- a bilayer of GaSe-type In2SSe (S-In-In-Se from the bottom) on GaSe-type In2SSe (Se-In-In-S from the bottom) sliding from AbbA BccB to AbbA CaaC stacking, sites lettered from the bottom, anions in capitals: LDA (remark: not checked against measurements) 2D elastic tensor component C11 of one layer 61.6 N/m, 2D elastic tensor component C12 of one layer 17.8 N/m
- vapor-phase ligand metathesis of MoH₂Cl₂ with BH₃ giving MoH₃Cl and BH₂Cl: r2SCAN-D4//ωB97X-D3(BJ) (remark: not checked against measurements) ΔH_rxn at 298 K 52.3 kJ mol⁻¹
- ordered Hf₀.₅Zr₀.₅O₂ (space group Pc), defect pair of a Ga-for-Hf substitution and an Y-for-Zr substitution, polar orthorhombic phase, Hf and Zr in alternate (001) planes, charge -1, spin 1/2, about C1 symmetry, nucleus: Hf with 7 O at 2.03 to 2.29 Å, 2.29 Å from the atom with the most spin: HSE06 (remark: this charge is never the stable one; the isotropic part lacks core polarization) A_iso(¹⁷⁷Hf) -15.2 MHz, ¹⁷⁷Hf dipolar HFC A_dip (A∥ = A_iso + 2A_dip) -0.55 MHz
- wurtzite ZnO with 8.33% of the anions replaced by S, variable-cell relaxation to zero stress, Zn₄₈O₄₄S₄ supercell: r2SCAN+rVV10 average Born effective charge of Zn perpendicular to the c axis 2.09 e, average cc component of the Born effective charge tensor of Zn 2.16 e, average Born effective charge of O perpendicular to the c axis -2.14 e, average cc component of the Born effective charge tensor of O -2.19 e, average Born effective charge of S perpendicular to the c axis -1.49 e, average cc component of the Born effective charge tensor of S -1.86 e
- wurtzite gallium(III) nitride (space group P6₃mc), defect pair of an Al-for-Ga substitution and a Fe-for-Ga substitution, charge 0, spin 5/2, about C1 symmetry, nucleus: N with 3 Ga at 1.95 Å and 1 Fe at 1.97 Å, 1.97 Å from the atom with the most spin: DD-PBE0 on HSE06 geometries ¹⁴N Fermi contact hyperfine constant 5.01 MHz, dipolar hyperfine coupling T of ¹⁴N (A∥ = A_iso + 2T) 0.98 MHz, ¹⁴N quadrupole coupling constant e²qQ/h -0.73 MHz, Voronoi atomic spin population ρ 0.174 electrons
- Si3N4 on the polar faces of GaN, N atom (bonded to 1 N at 1.52 Å, 2 Si at 1.90 to 1.92 Å and 1 Ga at 2.14 Å; 0.0 Å from the defect's centre; 1.4 Å into the amorphous Si3N4 from the interface at the Ga face (0001) of GaN) at an N dangling bond (backed by two Si and one Ga) (charge +1; 1.4 Å into the amorphous Si3N4 from the interface at the Ga face (0001) of GaN) in a stack: r2SCAN ΔSCF on HSE06 geometries (remark: atoms' shifts narrowly missed their lab check; one small model of the interface; includes this model's interface dipole) N 1s CLS vs. the mean BE in the defect-free GaN interior 2.67 eV
- amorphous In-Ga-Zn-O (In:Ga:Zn = 1:3:2), In atom (with a share of the trapped electrons; neighbours O at 2.05, 2.19 and 2.27 Å; nearest metal In at 2.91 Å; 1.8 Å from the defect) at an O vacancy with one H 2.5 Å away (charge -1; as H on metal; the missing O was bonded to 2 In, 1 Ga and 1 Zn; the metals nearest to the vacant site are In at 1.8 Å, In at 1.9 Å, Ga at 2.3 Å, Zn at 2.5 Å and Zn at 3.7 Å): HSE06 ΔSCF on r2SCAN geometries (remark: not checked against measurements; a learned potential made the glass; metals trap two of the electrons, and in HSE06 such forms are almost never as stable as charge +1; without the cell's charged background, about 0.2 eV higher per unit of positive charge) ΔBE(In 3d) relative to the In mean in the defect-free film -0.51 eV
- initially adsorbate-free Al(110) slab with Cl added at an areal density of 4.4 nm⁻², recoil ejection of Cl from the surface, Cl recoil perpendicular to and away from the surface, outermost site, 1 Cl–Al surface bond, cell area 0.90 nm², 0 K: RPBE on r2SCAN geometries (remark: the same calculation in r2SCAN missed its lab check on differences between elements' cohesive energies) energy to remove a neutral Cl atom to infinity without relaxation 3.48 eV
- the transition state of the gas-phase protolysis SnH3Cl + H2 → SnH4 + HCl, singlet path: ωB97X-D3(BJ) r_H–Cl (forming bond) 1.69 Å, Mayer's bond order for the nascent hydrogen-chlorine bond 0.33
- reactant complex of the gas-phase oxidative addition IrCp(CO) + HBr → IrHCpBr(CO), triplet multiplicity: PW6B95-D3(BJ)//ωB97X-D3(BJ) (remark: not checked against measurements; strong spin-orbit coupling is left out) ΔH(298 K) relative to separated reactants -32.6 kJ mol⁻¹
- Co₂₀Si₈₀ (amorphous), melt-and-quench model, FM starting guess for the moments: PBEsol (remark: not fully relaxed; a learned potential made the glass) typical Co–Co nearest-neighbor distance 2.65 Å, typical Co-to-nearest-Si distance 2.23 Å, typical Si–Si nearest-neighbor distance 2.38 Å
- the reaction NiCpN* → Ni(Cp)* + N* on Al-terminated NiAl(100): harmonic transition-state theory on optB88-vdW//rev-vdW-DF2 (remark: the same calculation in rev-vdW-DF2 missed its lab check on barriers) base-10 logarithm of the forward reaction rate constant in s⁻¹ at 200 °C 8.0, base-10 logarithm of the forward reaction rate constant in s⁻¹ at 300 °C 8.9, base-10 logarithm of the forward reaction rate constant in s⁻¹ at 400 °C 9.5, common logarithm of the rate constant of the back reaction in s⁻¹ per site, at 300 °C and unit coverages -1.9
- W diffusion along the coincidence interface of Ir(111) with Ti-terminated TiN(111), matched at 16:13 surface cells, rotated by 13.9°, TiN strained by 0.8% and 0.8%: RPBE (remark: the same calculation in r2SCAN missed its lab check; an idealized interface; metastable, as the host can rebuild around the defect) total activation energy for diffusion along [1̄01] 4.12 eV, total activation energy for diffusion along [12̄1] 4.12 eV, activation energy in the easiest direction minus the bulk value -0.46 eV, Q_gb,min − Q_bulk + E_seg -0.26 eV
- H-containing amorphous SiBCN (8 at.% H, simulated as Si₂₈B₂₄N₅₄C₈H₁₀), one Xe atom, at one cell's bottleneck, in a ring of 4 Si, 4 B, 2 C and 6 N atoms, centred 1.2 Å from the nearest atom of the undisturbed glass, closest contact Xe to H 2.65 Å: rev-vdW-DF2 on r2SCAN+rVV10 geometries (remark: not checked against measurements; the glass is a bond-switching model; bonds of the glass change) gas permeation barrier, taken as the maximum insertion energy along the easiest path through the glass with respect to the free gas 3.40 eV, energy barrier for diffusion along the easiest path through the glass (highest point minus lowest-energy site) 3.94 eV
- bare Rh(111), band of the skeletal bend at Mo bonded to five F and three Rh (mixed with the skeletal bend at Rh bonded to F and 9 Rh; skeletal bend at Rh bonded to F, Mo and 9 Rh; the lower in wavenumber of 2 such; one mode per cell) at the reacting site after the step MoF6 → MoF5* + F*, 1.0 nm² cell: PBEsol (remark: not checked against measurements; the product may have lower forms) integrated IR absorption intensity per cell, polarised along the surface normal 0.0 km/mol
- niobium(IV) carbide (space group Fm3̄m), interstitial O diffusion, O_C at rest (C ejected), p(O₂) = 1 bar, infinite dilution, compound formation suppressed: r2SCAN+rVV10 + harmonic transition-state theory on rescaled r2SCAN geometries and vibrations (remark: not checked against measurements; the defect's cell may have distorted, which slightly raises its energy; reaching this path from the most stable site may cost more) log₁₀[Φ/(atoms m⁻¹ s⁻¹)] at 100 °C -17.9, log₁₀[Φ/(atoms m⁻¹ s⁻¹)] at 400 °C -2.0, log₁₀[Φ/(atoms m⁻¹ s⁻¹)] at 800 °C 5.5